First-principles data

* rock-salt ZrN [Fm-3m], +3% biaxial strain in the (110) plane: DFT (PBEsol) (remark: without LO-TO splitting) highest optical phonon frequency at Γ 486 cm⁻¹
* tetragonal CsGeBrI₂ [P4/mmm], in the CsGeClI₂ lattice: DFT (PBEsol) Voigt–Reuss–Hill shear modulus 15.18 GPa, polycrystalline Young's modulus (Hill) 38.59 GPa, C11 55.88 GPa, C12 5.35 GPa, C13 13.20 GPa, C33 85.44 GPa